Calculated properties

## ordered Sn<sub>0.125</sub>Ge<sub>0.125</sub>Si<sub>0.75</sub> in #82, under biaxial strain of +2.4% in the (100) plane
DFT-r2SCAN results
hole mass (harmonic mean over directions): 0.168 m_e
energy relative to the unstrained cell: 11.95 meV/atom
mean in-plane stress, positive in tension: 3.541 GPa

## Sc<sub>3</sub>CoRh<sub>2</sub>Pt<sub>6</sub> in #12, under biaxial strain of -2.4% in the (001) plane
DFT-r2SCAN results
net moment: 0.22 μB per atom

## MgZr<sub>2</sub>Pt<sub>4</sub>Zn in #160, R3m site ordering, fraction of unlike pairs = 25%
r²SCAN-L results
density of states within about 0.4 eV of the Fermi level: 0.522 states/eV per atom

## RbMg<sub>3</sub>CdP<sub>3</sub> in #25
DFT (LDA) results
remark: doubtful
hole mass (harmonic mean over directions): 0.862 m_e

## NaCuI<sub>6</sub> in #2
r²SCAN+SOC results
mean electron mass: 1.13 electron masses

## C<sub>24</sub>H<sub>14</sub>N<sub>2</sub>O<sub>2</sub>Te<sub>2</sub> in #14
rVV10 results
remark: doubtful: two programs disagree under rVV10
mean electron mass: 4.89 electron masses

## La<sub>2</sub>ScInN in #123
DFT-PBEsol results
volume: 23.3 Å³ per atom

## Ti<sub>2</sub>WCo<sub>3</sub>AlGe<sub>2</sub> in #6
DFT-HSE06 results
calculated band gap: 0.00 eV

## WSe2 in P-6m2, +3% biaxial strain in the (0001) plane
r²SCAN+rVV10 results
mean electron mass: 0.44 electron masses

## MoFeIr<sub>2</sub> in #123
MACE-MPA-0 (machine-learned potential) results
volume: 13.9 Å³ per atom

## HfZrSi2C4 in P3m1, +4.5% biaxial strain in the (0001) plane
DFT-r2SCAN results
median energy of the optical transitions: 4.714 eV
energy relative to the unstrained cell: 49.56 meV/atom
mean in-plane stress, positive in tension: 12.49 GPa

## Mg<sub>2</sub>SnSe<sub>4</sub> in #227, under biaxial strain of +1.6% in the (001) plane
DFT-r2SCAN results
volume: 25.0 Å³ per atom

## BeSiSb<sub>2</sub> in #38
DFT-PBEsol results
calculated band gap: 0.00 eV

## Cr<sub>2</sub>Ru<sub>5</sub>Rh<sub>5</sub> in #47
MS2 results
calculated band gap: 0.00 eV

## WMo<sub>11</sub> in #71, shear strain of +1.8% between the [001] and [010] directions
DFT-r2SCAN results
mean distance to the nearest neighbour: 2.708 Å
shortest distance from W to its first shell of neighbours: 2.713 Å
longest distance from W to its first shell of neighbours: 2.757 Å

## ScHfAu<sub>4</sub>Si<sub>2</sub> in #38, in the unit cell of ScHfPt<sub>4</sub>Si<sub>2</sub>
DFT-r2SCAN results
mean distance to the nearest neighbour: 2.555 Å
mean distance from the Au site to its 3 nearest neighbours: 2.498 Å

## LuFe2CoC in P4/mmm
SevenNet-l3i5 (machine-learned potential) results
volume: 11.8 Å³ per atom

## TiMo<sub>8</sub> in #139
PET-OMat-S (machine-learned potential) results
energy of formation: -0.08 eV per atom

## Cu<sub>2</sub>O in #227
DD-r²SCANH results
calculated smallest direct gap: 4.056 eV
measured: Cu2O (Pn-3m): band gap = 2.17 eV (0 K, direct)

## InMn<sub>2</sub>Rh<sub>3</sub> in #123
DFT-PBEsol results
density of states within about 0.2 eV of the Fermi level: 0.619 states/eV per atom
spin polarisation near the Fermi level: 76.31 %
largest spin moment on one atom: 3.421 μB

## Ca<sub>4</sub>As<sub>2</sub>BrI in #166
PBEsol+D3(BJ) results
calculated smallest direct gap: 1.622 eV

## Sc4ZrS in C2/c
BEEF-vdW results
density of states within about 0.4 eV of the Fermi level: 1.083 states/eV per atom

## LiCuZnHfS<sub>4</sub> in #16, [010] axis strained uniaxially by +2%
DFT-HSE06 results
lattice constant a: 5.376 Å
lattice constant b: 5.623 Å
lattice constant c: 5.506 Å
density: 4.415 g/cm³
mean distance to the nearest neighbour: 2.372 Å
shortest distance from Li to its first shell of neighbours: 2.410 Å

## TaRhCo4 in F-43m
mBEEF results
net moment: 1.11 μB per atom

## Co<sub>2</sub>Ga<sub>2</sub>Se<sub>5</sub> in #164, at p = 4.5 GPa
DFT-HSE06 results
remark: doubtful
density of states within about 0.2 eV of the Fermi level: 0.142 states/eV per atom

## LuPt2Al2 in P4/nmm, -1% uniaxial strain along [110]
SG4 results
density of states within about 0.2 eV of the Fermi level: 0.446 states/eV per atom
energy relative to the unstrained cell: 0.904 meV/atom
uniaxial stress, positive in tension: -1.667 GPa

## Mg<sub>3</sub>V<sub>2</sub>Se<sub>8</sub> in #166
optB86b-vdW results
remark: doubtful: the gap is so narrow that the bands may be inverted
mean electron mass: 0.90 electron masses

## Ca<sub>2</sub>MgPd<sub>4</sub>Ga<sub>3</sub> in #115
DFT (LDA) results
density of states within about 0.2 eV of the Fermi level: 0.440 states/eV per atom

## Nb<sub>3</sub>Os in #123
r²SCAN+rVV10 results
density of states within about 0.2 eV of the Fermi level: 0.456 states/eV per atom
mean Fermi velocity: 6.322 10⁵ m/s

## Hf<sub>2</sub>TiV<sub>2</sub>Se<sub>10</sub> in #164
r²SCAN+rVV10 results
net moment: 0.14 μB per atom

## RuCoNi<sub>2</sub>Al<sub>6</sub> in #156
SevenNet-0 (machine-learned potential) results
energy of formation: -0.62 eV per atom

## TlMnBr<sub>3</sub> in #221, in the unit cell of TlMnCl<sub>3</sub>
SCAN results
largest spin moment on one atom: 4.300 μB